DFT results

1. a C dangling bond (backed by three Si) with added H near the interface of SiO2 on the polar faces of 4H-SiC (model 4), 0.9 Å into the 4H-SiC from interface 2, the C face, (000-1), of 4H-SiC against SiO2: HSE06 (remark: one site in one model; a lower structure may be missing; this method missed its lab check) ΔEb (positive if bound) with respect to H_i 7.2 Å deep in the 4H-SiC, EF = E_VBM(4H-SiC) 2.76 eV, binding energy (bound if positive) versus interstitial H at a depth of 7.2 Å in 4H-SiC, Fermi energy at mid-gap of 4H-SiC 4.33 eV, binding energy (positive if bound) relative to interstitial H 7.2 Å into the 4H-SiC, Fermi level at the CBM of 4H-SiC 1.73 eV
2. an O vacancy near the interface of SiO2 on Si0.75Ge0.25(110) strained to Si, 4.3 Å into the amorphous SiO2 from interface 1, at a site bonded to 2 Si, Fermi level at the VBM of Si0.75Ge0.25, against O2 molecules: HISS (remark: one site in one model; not checked against measurements) ΔEf, charge state +2 8.71 eV, ΔEf, charge state +1 8.35 eV, ΔEf, charge state 0 5.87 eV
3. GaN, Fe_Ga-Liᵢ associate, most stable configuration of each charge state: r2SCAN (remark: not checked against measurements) lowest eigenvalue of the elastic dipole tensor in charge state 0 (positive for lattice expansion) 7.2 eV, intermediate eigenvalue of the elastic dipole tensor in charge state 0 (positive for lattice expansion) 8.9 eV, elastic dipole tensor, max. principal value (q = 0, > 0 for expansion) 9.7 eV
4. TiO₂ (anatase, 16 f.u.) with Ti partially replaced by 1 Al and 1 P, most stable of the configurations tested, unstressed, P1 space group, axes in the ideal anatase setting with a ≤ b: r2SCAN+rVV10 (remark: not checked against measurements; includes local shifts around the defects) polar displacement parallel to a averaged over titanium sites 0.017 angstrom, mean polar off-centring of titanium along the c axis 0.009 angstrom
5. cubic CaF₂, interstitial nickel (Niᵢ) diffusion, path: the lowest for long-range travel, charge +2: r2SCAN (remark: a rival form or path lies close; the supercell may bias an open shell's anisotropy; not checked against measurements) lowest principal value of the migration dipole tensor, P_saddle − ⟨P_ground⟩ with the ground state averaged over its orientations (positive when it dilates the lattice) -0.1 eV, second-largest eigenvalue of the migration dipole tensor P_sad − ⟨Pgs⟩, ground state averaged over its orientations, positive sign for dilation 5.2 eV, highest principal value of the activation elastic dipole tensor (saddle point minus orientation-averaged ground state, positive for expansion) 15.8 eV
6. pristine (0001) facet of β-phase Si₃N₄, F atom (bonded to Si of the surface; F-surface Si 1.58 Å) of reacted CF4 (split into CF2 (on N) and 2 × F (on Si)), θ = 0.67 nm⁻²: PBEsol ΔSCF on r2SCAN+rVV10 geometries (remark: not checked against measurements; the surface is metastable, as it has a lower form; other products may be lower) F 1s XPS chemical shift referenced to the F atom bonded to C in the free CF₄ molecule -4.26 eV
7. W on Hf's site near the interface of amorphous HfO2 on monolayer WS2, 5.7 Å into the amorphous HfO2 from interface 1, at a site bonded to 6 O: r2SCAN+rVV10 (remark: one site in one model; the same calculation in HSE06 missed its lab check) thermodynamic charge transition level ε(+2/+1) relative to the valence band maximum of monolayer WS₂ 1.51 eV
8. initially clean cubic TaN(100) with 7.8 nm⁻² of N replaced, each by 2 O, reaction N(surface) + 2 H2O(g) → 2 O(surface) + NH3(g) + 1/2 H2(g), 0.77 nm² supercell: RPBE//r2SCAN+rVV10 (remark: not checked against measurements; a rebuilt layer, which a real surface needn't reach; r2SCAN+rVV10's magnetism here may be an artefact; the slab may be too thin; the starting surface has a lower form) coverage-averaged reaction energy, 0 → this coverage -2.51 eV, incremental reaction energy, averaged from 5.2 per nm² up to this coverage -1.62 eV